Q: What does rev-vdW-DF2 give for an ordered monolayer of the phosphonic acid C11H25O3P (R-PO(OH)2 → RPO3H* + ½ H2, R = undecyl) on bare Ir(111) (3.93 molecules per nm², 1 per cell) (remark: this kind of calculation missed its lab check)?
A: The molecular layer thickness, taken as the vertical distance from the uncoated surface's top atom to the layer's top atom, H not counted is 13.1 Å.

Task: estimate the rev-vdW-DF2 result for an ordered monolayer of the alcohol C18H38O (R-OH → RO* + H*, R = octadecyl, H* on a surface anion) on bare GaN(10-10) (3.04 molecules per nm², 1 per cell) (remark: this kind of calculation missed its lab check).
Answer: molecular layer thickness, taken as the vertical distance from the uncoated surface's top atom to the layer's top atom, H not counted 13.5 Å